Calculated properties

Q: What does rev-vdW-DF2 give for I2 on the Ni/Si-terminated (111) surface of NiSi at an initial O coverage of 13.0 atoms nm⁻² (1.16 nm² surface supercell) (remark: the surface itself rearranges; the layer rearranges into a lower form than its reference; an adsorbed state may be short-lived; the layer has a lower arrangement that the search missed; may include a further rebuilding of the surface)?
A: The shortest I–Ni bond length between adsorbate and surface is 2.72 Å and the intramolecular I–I bond length of the adsorbed species is 2.73 Å.